Computed values

HSE06+D3(BJ) predicts that Se on the Te site (site 2 of 4) in W3VS4Te4 [P3m1, trigonal] (substituted fraction x = 1/16) has a DOS near EF (about ±0.4 eV) of 0.071 states/eV per atom, a degree of spin polarisation around EF of -34.24 %, a net μ_spin per cell of 3.906 μB and a maximum site-projected spin moment of 1.216 μB.

HSE predicts that Ta2TiSi3C6 [P3m1, trigonal] has a DOS near EF (about ±0.4 eV) of 0.251 states/eV per atom.